Computed values

Calculations on two-layer pseudowollastonite (CaO$_3$Si) (C2/c) with r²SCAN+rVV10 yield a net spin moment of 0.0 Bohr magnetons per atom.
Calculations on Ag2MgSiSe2S2 (C2) with r²SCAN yield a bulk modulus K of 57 GPa.
Calculations on As$_3$InSiZn (Cm) with HSE yield a theoretical E$_g$ (direct) of 0.73 eV and a theoretical electronic band gap E$_g$ with SOC included of 0.69 eV.
With r²SCAN, we obtain for EuGe2-type CaSi2 (P-3m1) a formation energy of -0.4 eV/atom. In the lab, CaSi2 (R-3m) shows a formation enthalpy of -151.04 kJ/mol.